DFT-HSE06 gives the (001) surface of SrCaZn₂F₈ (strontium calcium zinc fluoride) [#82] (terminated by 2 F, with SrZn beneath, from the bulk band edges) an electron affinity of 2.36 eV. DFT-HSE06 predicts that the (110) inverse spinel nickel gallium oxide surface [#91] (terminated by a half layer of Ga, with NiGaO₄ beneath, from the bulk band edges) has an electron affinity of 3.39 eV.